Computed values

## Y3Mg2Ag3 [Immm]
r2SCAN results
unscreened plasma energy of free electrons: 4.06 eV
least unscreened plasma energy over polarisations: 3.71 eV
lowest plasmon: 11.35 eV
plasmonic quality −ε1/ε2 at 633 nm: 0.59
sunlight absorbed by an opaque piece: 35 %
daylight through a 10 nm film: 36 %

## BaAu2Zn2In [P-3m1]
r2SCAN results
unscreened plasma energy of free electrons: 5.53 eV
least unscreened plasma energy over polarisations: 1.36 eV
lowest plasmon: 8.94 eV
plasmonic quality −ε1/ε2 at 633 nm: 0.12
sunlight absorbed by an opaque piece: 33 %
daylight through a 10 nm film: 22 %

## Ti3FeNi2 [P4/mmm]
r2SCAN results
unscreened plasma energy of free electrons: 4.73 eV
least unscreened plasma energy over polarisations: 3.80 eV
lowest plasmon: 15.46 eV
sunlight absorbed by an opaque piece: 44 %
daylight through a 10 nm film: 25 %
width of hyperbolic range: 0.00 eV

## RhPdP [P4/nmm]
r2SCAN results
unscreened plasma energy of free electrons: 2.96 eV
least unscreened plasma energy over polarisations: 2.89 eV
lowest plasmon: 19.93 eV
sunlight absorbed by an opaque piece: 49 %
daylight through a 10 nm film: 27 %
width of hyperbolic range: 0.00 eV

## Zr2PdH2 [I4/mmm]
r2SCAN results
unscreened plasma energy of free electrons: 4.90 eV
least unscreened plasma energy over polarisations: 4.77 eV
plasmonic quality −ε1/ε2 at 633 nm: 0.44
sunlight absorbed by an opaque piece: 43 %
daylight through a 10 nm film: 46 %
mean interband ε2 from 800 to 2500 nm: 29

## Ca4Ag2Ga [R-3m]
r2SCAN results
unscreened plasma energy of free electrons: 2.91 eV
least unscreened plasma energy over polarisations: 2.82 eV
lowest plasmon: 10.40 eV
plasmonic quality −ε1/ε2 at 633 nm: 1.6
sunlight absorbed by an opaque piece: 33 %
daylight through a 10 nm film: 53 %

## La2Rh2Ga [C2/c]
r2SCAN results
unscreened plasma energy of free electrons: 2.40 eV
least unscreened plasma energy over polarisations: 2.25 eV
lowest plasmon: 11.48 eV
sunlight absorbed by an opaque piece: 44 %
daylight through a 10 nm film: 24 %
width of hyperbolic range: 0.00 eV

## MgHf2ZrN4 [Imma]
r2SCAN results
unscreened plasma energy of free electrons: 5.75 eV
least unscreened plasma energy over polarisations: 5.65 eV
lowest plasmon: 2.52 eV
width of clear window above plasmon: 0.00 eV
plasmonic quality −ε1/ε2 at 633 nm: 1.5
sunlight absorbed by an opaque piece: 36 %

## IrGaGe2 [Cmcm]
r2SCAN results
unscreened plasma energy of free electrons: 3.18 eV
least unscreened plasma energy over polarisations: 1.75 eV
lowest plasmon: 18.89 eV
sunlight absorbed by an opaque piece: 48 %
daylight through a 10 nm film: 18 %
width of hyperbolic range: 0.07 eV

## La3Ni4Si2 [C2/m]
r2SCAN results
unscreened plasma energy of free electrons: 2.70 eV
least unscreened plasma energy over polarisations: 1.82 eV
lowest plasmon: 13.24 eV
plasmonic quality −ε1/ε2 at 633 nm: 0.04
sunlight absorbed by an opaque piece: 44 %
daylight through a 10 nm film: 27 %

## Mg14GaSb [Amm2]
r2SCAN results
unscreened plasma energy of free electrons: 4.86 eV
least unscreened plasma energy over polarisations: 4.60 eV
lowest plasmon: 11.71 eV
plasmonic quality −ε1/ε2 at 633 nm: 1.9
sunlight absorbed by an opaque piece: 14 %
daylight through a 10 nm film: 19 %

## Sr2Ag2Sn [P4/mbm]
r2SCAN results
unscreened plasma energy of free electrons: 3.83 eV
least unscreened plasma energy over polarisations: 2.85 eV
lowest plasmon: 10.69 eV
plasmonic quality −ε1/ε2 at 633 nm: 0.50
sunlight absorbed by an opaque piece: 38 %
daylight through a 10 nm film: 37 %

## Y2NiAl3 [P6_3/mmc]
r2SCAN results
unscreened plasma energy of free electrons: 3.47 eV
least unscreened plasma energy over polarisations: 3.19 eV
lowest plasmon: 14.96 eV
sunlight absorbed by an opaque piece: 44 %
daylight through a 10 nm film: 23 %
width of hyperbolic range: 0.00 eV

## SrRhBi [P2_1/m]
r2SCAN+rVV10 results
unscreened plasma energy of free electrons: 1.80 eV
least unscreened plasma energy over polarisations: 0.67 eV
lowest plasmon: 10.44 eV
sunlight absorbed by an opaque piece: 53 %
daylight through a 10 nm film: 31 %
width of hyperbolic range: 0.00 eV

## YRh4Zn3 [P4/mmm]
r2SCAN results
unscreened plasma energy of free electrons: 4.87 eV
least unscreened plasma energy over polarisations: 4.67 eV
lowest plasmon: 13.05 eV
sunlight absorbed by an opaque piece: 42 %
daylight through a 10 nm film: 25 %
width of hyperbolic range: 0.00 eV

## Ca2Pd4InGe3 [P-4m2]
r2SCAN results
unscreened plasma energy of free electrons: 4.88 eV
least unscreened plasma energy over polarisations: 3.48 eV
lowest plasmon: 12.76 eV
plasmonic quality −ε1/ε2 at 633 nm: 0.99
sunlight absorbed by an opaque piece: 31 %
daylight through a 10 nm film: 40 %

## LaRhGe [P2_1/c]
r2SCAN results
unscreened plasma energy of free electrons: 2.70 eV
least unscreened plasma energy over polarisations: 2.26 eV
lowest plasmon: 13.45 eV
plasmonic quality −ε1/ε2 at 633 nm: 0.15
sunlight absorbed by an opaque piece: 44 %
daylight through a 10 nm film: 29 %

## Rh2Ti4S9 [P-3c1]
r2SCAN results
unscreened plasma energy of free electrons: 1.27 eV
least unscreened plasma energy over polarisations: 0.84 eV
lowest plasmon: 21.41 eV
sunlight absorbed by an opaque piece: 54 %
daylight through a 10 nm film: 42 %
width of hyperbolic range: 0.00 eV

## Sc2IrPdAl4 [Amm2]
r2SCAN results
unscreened plasma energy of free electrons: 4.06 eV
least unscreened plasma energy over polarisations: 3.42 eV
lowest plasmon: 16.22 eV
plasmonic quality −ε1/ε2 at 633 nm: 0.15
sunlight absorbed by an opaque piece: 42 %
daylight through a 10 nm film: 29 %

## ScRhIrAl [F-43m]
r2SCAN results
unscreened plasma energy of free electrons: 2.53 eV
lowest plasmon: 17.38 eV
plasmonic quality −ε1/ε2 at 633 nm: 0.37
sunlight absorbed by an opaque piece: 43 %
daylight through a 10 nm film: 36 %
mean interband ε2 from 800 to 2500 nm: 49

## ErCoC2 [Amm2]
r2SCAN results
unscreened plasma energy of free electrons: 2.34 eV
least unscreened plasma energy over polarisations: 2.06 eV
lowest plasmon: 17.93 eV
sunlight absorbed by an opaque piece: 56 %
daylight through a 10 nm film: 39 %
width of hyperbolic range: 0.48 eV

## Sr2Au4Zn3In [P-4m2]
r2SCAN results
unscreened plasma energy of free electrons: 4.99 eV
least unscreened plasma energy over polarisations: 3.81 eV
lowest plasmon: 8.40 eV
plasmonic quality −ε1/ε2 at 633 nm: 0.94
sunlight absorbed by an opaque piece: 26 %
daylight through a 10 nm film: 29 %

## ScPdGa4 [Cmcm]
r2SCAN results
unscreened plasma energy of free electrons: 4.35 eV
least unscreened plasma energy over polarisations: 3.31 eV
lowest plasmon: 14.58 eV
plasmonic quality −ε1/ε2 at 633 nm: 0.07
sunlight absorbed by an opaque piece: 36 %
daylight through a 10 nm film: 14 %

## CaSc2Ga4 [Immm]
r2SCAN results
unscreened plasma energy of free electrons: 3.46 eV
least unscreened plasma energy over polarisations: 2.38 eV
lowest plasmon: 13.95 eV
plasmonic quality −ε1/ε2 at 633 nm: 0.15
sunlight absorbed by an opaque piece: 47 %
daylight through a 10 nm film: 36 %

## BaPd2InSi [P4/nmm]
r2SCAN results
unscreened plasma energy of free electrons: 4.28 eV
least unscreened plasma energy over polarisations: 3.46 eV
lowest plasmon: 11.97 eV
plasmonic quality −ε1/ε2 at 633 nm: 0.52
sunlight absorbed by an opaque piece: 35 %
daylight through a 10 nm film: 40 %

## Y2RhIr [P4/mmm]
r2SCAN results
unscreened plasma energy of free electrons: 3.72 eV
least unscreened plasma energy over polarisations: 3.63 eV
lowest plasmon: 10.77 eV
plasmonic quality −ε1/ε2 at 633 nm: 0.77
sunlight absorbed by an opaque piece: 37 %
daylight through a 10 nm film: 47 %

## Y6Sb5Se [C2/m]
r2SCAN+rVV10 results
unscreened plasma energy of free electrons: 3.10 eV
least unscreened plasma energy over polarisations: 3.03 eV
lowest plasmon: 0.82 eV
width of clear window above plasmon: 0.15 eV
sunlight absorbed by an opaque piece: 62 %
daylight through a 10 nm film: 36 %

## Y6Rh2Al [Immm]
r2SCAN results
unscreened plasma energy of free electrons: 1.69 eV
least unscreened plasma energy over polarisations: 1.49 eV
lowest plasmon: 11.97 eV
plasmonic quality −ε1/ε2 at 633 nm: 0.04
sunlight absorbed by an opaque piece: 43 %
daylight through a 10 nm film: 24 %

## AuRhSnS3 [Cmcm]
r2SCAN results
unscreened plasma energy of free electrons: 1.52 eV
least unscreened plasma energy over polarisations: 1.38 eV
lowest plasmon: 19.24 eV
sunlight absorbed by an opaque piece: 59 %
daylight through a 10 nm film: 34 %
width of hyperbolic range: 0.00 eV

## Sc3PdAl2 [P4/mmm]
r2SCAN results
unscreened plasma energy of free electrons: 3.61 eV
least unscreened plasma energy over polarisations: 3.10 eV
lowest plasmon: 13.69 eV
plasmonic quality −ε1/ε2 at 633 nm: 0.10
sunlight absorbed by an opaque piece: 43 %
daylight through a 10 nm film: 23 %

## SrCa3Au [Pm-3m]
r2SCAN results
unscreened plasma energy of free electrons: 3.19 eV
lowest plasmon: 4.15 eV
width of clear window above plasmon: 0.07 eV
plasmonic quality −ε1/ε2 at 633 nm: 1.0
sunlight absorbed by an opaque piece: 37 %
daylight through a 10 nm film: 52 %

## Sr3Ag7In2 [R-3m]
r2SCAN results
unscreened plasma energy of free electrons: 3.49 eV
lowest plasmon: 8.72 eV
plasmonic quality −ε1/ε2 at 633 nm: 1.4
sunlight absorbed by an opaque piece: 25 %
daylight through a 10 nm film: 38 %
width of hyperbolic range: 0.00 eV